{"formula": "K2S", "sg": "Fm-3m", "case": "(111) surface, 12.9 Å film", "xc": "DFT-PBE", "surface energy [J/m^2]": 0.17}